Simulation summary

Pd₈Ru [I4/mmm] was studied in PET-OMat-S (machine-learned potential), where its modulus of rigidity (Hill average) equals 53.95 GPa, its Hill-averaged Young's modulus equals 144.6 GPa, its single-crystal elastic constant C11 equals 246.7 GPa, its single-crystal elastic constant C12 equals 84.15 GPa, its single-crystal elastic constant C13 equals 126.8 GPa and its single-crystal elastic constant C33 equals 186.9 GPa.
Within PET-MAD-S 1.6 (machine-learned potential), Ta4Mo [R-3m] is found to have a modulus of rigidity (Hill average) of 61.40 GPa, a Hill-averaged Young's modulus of 162.5 GPa, a single-crystal elastic constant C11 of 237.7 GPa, a single-crystal elastic constant C12 of 115.9 GPa, a single-crystal elastic constant C13 of 106.4 GPa and a single-crystal elastic constant C33 of 248.5 GPa.
Br₄CsInK₂ [I4/mmm] was studied in PET-OMAD-S (machine-learned potential), where its modulus of rigidity (Hill average) equals 6.55 GPa, its Hill-averaged Young's modulus equals 17.11 GPa, its single-crystal elastic constant C11 equals 35.23 GPa, its single-crystal elastic constant C12 equals 3.85 GPa, its single-crystal elastic constant C13 equals 4.53 GPa and its single-crystal elastic constant C33 equals 36.52 GPa.
ordered Zn₀.₂₅Hg₀.₇₅Se [Cm] was studied in DFT (PBEsol), where its modulus of rigidity (Hill average) equals 16.05 GPa, its Hill-averaged Young's modulus equals 43.67 GPa, its frequency of the highest optical mode at Γ in the computed cell equals 193.5 1/cm, its ΔE_mix vs. P63mc ZnSe and P63mc HgSe equals 17.20 meV/atom, its Poisson's ratio (Voigt–Reuss–Hill average) equals 0.360 and its longitudinal sound speed in the polycrystalline material equals 3.123 km/s.
Within PET-MAD-S 1.6 (machine-learned potential), CuPt₂Zn [I4/mmm] is found to have a modulus of rigidity (Hill average) of 63.15 GPa, a Hill-averaged Young's modulus of 170.3 GPa, a single-crystal elastic constant C11 of 267.7 GPa, a single-crystal elastic constant C12 of 135.6 GPa, a single-crystal elastic constant C13 of 168.9 GPa and a single-crystal elastic constant C33 of 208.8 GPa.
Within PET-OMat-S (machine-learned potential), AgCu₃Sb₄ [Cm] is found to have a modulus of rigidity (Hill average) of 19.36 GPa, a Hill-averaged Young's modulus of 53.26 GPa, a frequency of the highest optical mode at Γ in the computed cell of 162.8 1/cm, a Poisson's ratio (Voigt–Reuss–Hill average) of 0.376, a longitudinal sound speed in the polycrystalline material of 3.472 km/s and a transverse sound velocity v_t of the polycrystalline aggregate of 1.548 km/s.
ordered Ga₀.₅Al₀.₅Se₀.₅S₀.₅ [P-3m1] was studied in MACE-MPA-0+D3(BJ) (machine-learned potential), where its modulus of rigidity (Hill average) equals 21.01 GPa, its Hill-averaged Young's modulus equals 52.95 GPa, its single-crystal elastic constant C11 equals 103.6 GPa, its single-crystal elastic constant C12 equals 34.77 GPa, its single-crystal elastic constant C13 equals 15.51 GPa and its single-crystal elastic constant C33 equals 38.65 GPa.
Within MACE-MPA-0 (machine-learned potential), MgNiO₃ [R-3] is found to have a modulus of rigidity (Hill average) of 72.71 GPa, a Hill-averaged Young's modulus of 188.6 GPa, a single-crystal elastic constant C11 of 266.1 GPa, a single-crystal elastic constant C12 of 125.7 GPa, a single-crystal elastic constant C13 of 100.8 GPa and a single-crystal elastic constant C33 of 220.5 GPa.